Simulation summary

Calculations on AlRu₅Ti₄ [P4/mmm] with SevenNet-0 (machine-learned potential) yield an E_f of -0.8 eV atom⁻¹.
With r2SCAN, we obtain for In₃AuCa₃Si₂ [P6̄2m] an E_f of -0.6 eV atom⁻¹.
Calculations on wadsleyite-type Zn₂SiO₄ with HSE06 yield an E_f of -2.1 eV atom⁻¹. When Zn2SiO4 (R-3) is measured, the formation enthalpy is -1636.7 kJ/mol (298 K).
With WC, we obtain for Ni₂SrF₆ [P3̄1m] (remark: doubtful: it includes the strain energy of another functional's geometry) an E_f of -2.5 eV atom⁻¹.
Calculations on a sheet of W2SeTe3 [P2/m] (1 layer) with HSE06 (remark: doubtful: it includes the strain energy of another functional's geometry) yield an E_f of -0.2 eV atom⁻¹.
With SCAN, we obtain for Cs3KNa2P3H3 [R3] (remark: doubtful: it includes the strain energy of another functional's geometry) an E_f of -0.4 eV atom⁻¹.
Calculations on Ag4AlGaB2S8 [C2] with PET-OMAD-S (machine-learned potential) yield an E_f of -0.5 eV atom⁻¹.
Calculations on NaPSe3 [P-1] with r2SCAN-L (remark: doubtful: it includes the strain energy of another functional's geometry) yield an E_f of -0.5 eV atom⁻¹.
With PBEsol, we obtain for L12 Al₃Ti [Pm3̄m] an E_f of -0.4 eV atom⁻¹. Measurements on Al3Ti (I4/mmm) find a formation enthalpy of -34 kcal/mol, or -0.369 eV/atom.
With PET-MAD-S 1.6 (machine-learned potential), we obtain for TaNb3Au2 [Imma] an E_f of -0.1 eV atom⁻¹.
Calculations on CdAg₂SiS₄ [I4̄2m] with HSE06 yield an E_f of -0.6 eV atom⁻¹.
With r2SCAN-L, we obtain for ordered Ba₀.₅Sr₁.₅SH₂ [Cm] an E_f of -1.3 eV atom⁻¹.